Computed values

Formula, Case, Functional, Remark, "σ_ion (total, electron impact, 12 eV) [Å²]", "σ_ion (total, electron impact, 15 eV) [Å²]", "σ_ion (total, electron impact, 20 eV) [Å²]", "σ_ion (total, electron impact, 30 eV) [Å²]", "σ_ion (total, electron impact, 50 eV) [Å²]", "σ_ion (total, electron impact, 70 eV) [Å²]"
gaseous NbEtF4, name: ethyltetrafluoroniobium, binary-encounter-Bethe (BEB) theory on G0W0 levels//ωB97X-D3(BJ), not checked against measurements, 0.100, 0.555, 3.11, 7.63, 12.1, 13.7
gaseous MnO(OH)2, name: dihydroxooxomanganese, binary-encounter-Bethe (BEB) theory on G0W0 levels//ωB97X-D3(BJ), not checked against measurements, 0.0785, 0.832, 2.57, 5.18, 7.81, 8.77
gaseous YFCl2, name: dichlorofluoroyttrium, binary-encounter-Bethe (BEB) theory on G0W0 levels//ωB97X-D3(BJ), not checked against measurements, 0.0499, 1.76, 4.71, 8.42, 11.4, 12.1
gaseous SiMe3Br, name: bromotrimethylsilane, binary-encounter-Bethe (BEB) theory on G0W0 levels//ωB97X-D3(BJ), not checked against measurements, 0.600, 2.60, 6.92, 12.6, 16.7, 17.2
gaseous CHCl2Br, name: bromodichloromethane, binary-encounter-Bethe (BEB) theory on G0W0 levels//ωB97X-D3(BJ), not checked against measurements, 0.266, 2.05, 5.18, 9.40, 12.7, 13.1
gaseous InH3(C2H4), name: (ethylene)trihydridoindium, binary-encounter-Bethe (BEB) theory on G0W0 levels//ωB97X-D3(BJ), not checked against measurements, 0.688, 2.05, 4.51, 7.98, 10.7, 11.2